Computed values

Within HISS, CuNiO2 (Pmmm, no. 47) (-0.5% strain applied along the [010] axis) is found to have a computed bandgap of 0.00 eV. In experiments on CuNiO2 (phase not stated), the band gap is 2.4 eV (sol-gel film, grain size 115 nm).
Within GGA-PBEsol, RbAlHf2O6 (P4/mmm, no. 123) is found to have a computed bandgap of 2.35 eV.
Within HSE, Lu2ZnNi2 (Immm, no. 71) (-4.5% axial strain along [100] at fixed cross-section) is found to have a computed bandgap of 0.00 eV.
Tl2PdS2 (Cmc2_1, no. 36) (same cell size and shape as K2PdS2) was studied in OFR2, where its computed bandgap equals 0.18 eV.
Within WC, KAlSe2 (I-42d, no. 122) (at 6 GPa) is found to have a computed bandgap of 2.66 eV.
Within r²SCAN, NiIn5 (Pmma, no. 51) is found to have a computed bandgap of 0.00 eV.
L12 PdCu3 (Pm-3m) (+1.5% uniaxial strain along [110], other dimensions held) was studied in HSE, where its computed bandgap equals 0.00 eV. When unstrained PdCu3 (Fm-3m) is measured, the band gap is 0 eV (a metal, no gap).
Al3BAs3Sb (Amm2, no. 38) (-1% strain applied along the [001] axis) was studied in HSE, where its computed bandgap equals 1.42 eV.
Within HSE, Zr5Al2B3 (R-3m) (on the lattice of Zr5Al2C3) is found to have a computed bandgap of 0.00 eV.
Within MN12-SX, Bi2S3 (P31c) (-1.6% biaxial strain in the (0001) plane) is found to have a computed bandgap of 1.69 eV. Measurements on unstrained Bi2S3 (orthorhombic, Pnma) find a band gap of 1.3 eV.
Cs2Rh2NiS4 (Cmme, no. 67) was studied in GGA-PBEsol, where its computed bandgap equals 0.23 eV.
Within r²SCAN, RuIr8 (I4/mmm, no. 139) (+3% axial strain along [100] at fixed cross-section) is found to have a computed bandgap of 0.00 eV.
Within r²SCAN+D3(BJ), C9H8BrNO (P-1, no. 2) (at 8 GPa) is found to have a computed bandgap of 2.84 eV.
Within HSE06@PBE, Sr3Ta2O8 (R-3m, no. 166) (-2% strain applied along the [1-100] axis) (remark: doubtful: the cells may differ in a second way, such as a distortion that only some of them made, so their differences needn't come from the stated change) is found to have a computed bandgap of 5.73 eV.
LiAlSiGeO6 (P2, no. 3) was studied in evGW0@r²SCAN, where its computed bandgap equals 7.92 eV.
Within HSE, Ag2AuSb4 (C2/m) is found to have a computed bandgap of 0.00 eV.
Ge4SiC (P3m1, no. 156) (at 15 GPa) was studied in GGA-PBEsol, where its computed bandgap equals 0.00 eV.
Within HSE, Sr2PbB3P3O15 (C2, no. 5) is found to have a computed bandgap of 6.72 eV.
Ga2AlN2As (P3m1, no. 156) (same cell size and shape as Ga2AlN2P) was studied in TM, where its computed bandgap equals 0.00 eV.
C28Cl14O6 (P21/c) was studied in HSE06+D3(BJ), where its computed bandgap equals 1.32 eV.
Ga4NAs3 (Cm, no. 8) (+0.75% shear, axes [010] and [100]) was studied in MS0, where its computed bandgap equals 0.00 eV.
Within DD-r²SCANH, Bi2Si2O7 (C2/m) (+1% biaxial strain in the (001) plane) is found to have a computed bandgap of 4.21 eV.
Within LDA (VWN), Hg2ZnS3 (P-3m1, no. 164) is found to have a computed bandgap of 0.00 eV.
RuIr6Ag3 (P3m1, no. 156) was studied in r²SCAN, where its computed bandgap equals 0.00 eV.